Calculated properties

[r²SCAN+rVV10] bilayer of GaSe-type GaInS2 (S-In-Ga-S from the bottom) on SnS2 in AbC AccA stacking, sites lettered from the bottom, anions in capitals, strained to a common lattice (remark: not checked against measurements): E_VBM − E_vac (top-side vacuum, k at 0.28 of Γ→K) = -6.324 eV, proportion of the valence-band-edge state localised in layer 1 from the bottom = 15 %, proportion of the valence-band-edge state localised in layer 2 from the bottom = 85 %, M-valley conduction band edge Ec relative to the vacuum level on the upper side = -4.769 eV, wavefunction weight on layer 1 from the bottom at the conduction band edge Ec = 97 %, wavefunction weight on layer 2 from the bottom at the conduction band edge Ec = 3 %
[HSE06 on r²SCAN+rVV10 geometries] AbBcA BaCcB-stacked bilayer Al₂Te₃ (α-In₂Se₃ structure) with the tetrahedral sides facing outward, sites lettered from the bottom, anions in capitals (remark: not checked against measurements): E_VBM − E_vac(top) at 0.30 of the way from Γ to M = -4.539 eV, proportion of the valence-band-edge state localised in layer 1 from the bottom = 65 %, proportion of the valence-band-edge state localised in layer 2 from the bottom = 35 %, conduction band minimum (CBM) relative to the top-side vacuum level, at 0.91 of the way from Γ to M = -3.187 eV, wavefunction weight on layer 1 from the bottom at the conduction band edge Ec = 32 %, wavefunction weight on layer 2 from the bottom at the conduction band edge Ec = 68 %
[r²SCAN+rVV10] parallel bilayer of H-WTe2 on ZrS2 in AbC AbA stacking, sites lettered from the bottom, anions in capitals, strained to a common lattice (remark: not checked against measurements; rough, as the gap is nearly or fully closed): VBM energy at K with the top-side vacuum level set to zero = -4.951 eV, proportion of the valence-band-edge state localised in layer 1 from the bottom = 1 %, proportion of the valence-band-edge state localised in layer 2 from the bottom = 99 %, M-valley conduction band edge Ec relative to the vacuum level on the upper side = -4.948 eV, wavefunction weight on layer 1 from the bottom at the conduction band edge Ec = 97 %, wavefunction weight on layer 2 from the bottom at the conduction band edge Ec = 3 %
[optB86b-vdW] GaS/CuGaP₂Se₆ heterostructure (monolayer on polar monolayer), √3×√3 on 1×1 cells, rotated by 30°, the polar layer strained to fit, the polar layer's dipole away from GaS, which lies on its side without the Cu (remark: not checked against measurements; the polarity is only the starting one, as the polar layer doesn't keep both): VBM relative to the vacuum level above = -5.143 eV, CBM vs. vacuum (top surface) = -4.579 eV
[r²SCAN+rVV10] a parallel bilayer of CdCl2 in AbC BcA stacking, sites lettered from the bottom, anions in capitals (remark: not checked against measurements): valence band edge Ev at the zone centre relative to the vacuum above the top surface = -8.328 eV, proportion of the valence-band-edge state localised in layer 1 from the bottom = 50 %, proportion of the valence-band-edge state localised in layer 2 from the bottom = 50 %, vacuum-aligned CBM at the Gamma point (top-side vacuum reference) = -3.877 eV, wavefunction weight on layer 1 from the bottom at the conduction band edge Ec = 50 %, wavefunction weight on layer 2 from the bottom at the conduction band edge Ec = 50 %
[r²SCAN] α-In₂Se₃-type single layer of AlGaS₂Se whose five atomic planes run S, Al, Se, Ga, S from the bottom up, the polar form is the one with its fourfold metal below, in the reversed form with its fourfold metal above, on the polar form's lattice (remark: not checked against measurements): VBM relative to the vacuum level above = -5.200 eV, CBM vs. vacuum (top surface) = -3.528 eV
[HSE06 on r²SCAN+rVV10 geometries] parallel heterobilayer of MgCl₂ on PtS₂ with AbC AbC stacking, sites lettered from the bottom, anions in capitals, strained to a common lattice (remark: not checked against measurements): E_VBM − E_vac (top-side vacuum, k at 0.40 of Γ→K) = -6.852 eV, proportion of the valence-band-edge state localised in layer 1 from the bottom = 98 %, proportion of the valence-band-edge state localised in layer 2 from the bottom = 2 %, conduction band minimum (CBM) relative to the top-side vacuum level, at 0.46 of the way from Γ to M = -4.239 eV, wavefunction weight on layer 1 from the bottom at the conduction band edge Ec = 99 %, wavefunction weight on layer 2 from the bottom at the conduction band edge Ec = 1 %
[LDA] 6-layer stack of BN in Ab Ca Ab Ca Ab Bc stacking, sites lettered from the bottom, anions in capitals (remark: not checked against measurements): VBM relative to the vacuum level above = -5.878 eV, CBM vs. vacuum (top surface) = -1.781 eV
[HSE06 on r²SCAN+rVV10 geometries] a bilayer of GaSe-type Ga2SSe (Se-Ga-Ga-S from the bottom) on GaSe in AbbA BaaB stacking, sites lettered from the bottom, anions in capitals, strained to a common lattice (remark: not checked against measurements): E_VBM − E_vac (top-side vacuum, k at 0.17 of Γ→K) = -6.283 eV, proportion of the valence-band-edge state localised in layer 1 from the bottom = 49 %, proportion of the valence-band-edge state localised in layer 2 from the bottom = 51 %, vacuum-aligned CBM at the Gamma point (top-side vacuum reference) = -3.699 eV, wavefunction weight on layer 1 from the bottom at the conduction band edge Ec = 21 %, wavefunction weight on layer 2 from the bottom at the conduction band edge Ec = 79 %
[PBEsol] monolayer PbGeS₂ in the SnS structure, Ge and S on top, Pb and S at the bottom, relaxed from a polar start (remark: not checked against measurements): VBM relative to the vacuum level above = -5.145 eV, CBM vs. vacuum (top surface) = -3.900 eV
[LDA] α-In₂Se₃-type single layer of AlInSSe₂ whose five atomic planes run Se, Al, S, In, Se from the bottom up, relaxed from a polar start, fourfold metal below and sixfold above (remark: not checked against measurements): VBM relative to the vacuum level above = -6.256 eV, CBM vs. vacuum (top surface) = -5.165 eV
[rev-vdW-DF2] single PtSe₂ sheet on a polar monolayer Al₂Se₃ substrate of the α-In₂Se₃ structure type, 1×1 on 1×1 cells, the polar layer strained to fit, the polar layer's dipole away from PtSe2, which lies on its sixfold side (remark: not checked against measurements): VBM relative to the vacuum level above = -5.829 eV, CBM vs. vacuum (top surface) = -5.118 eV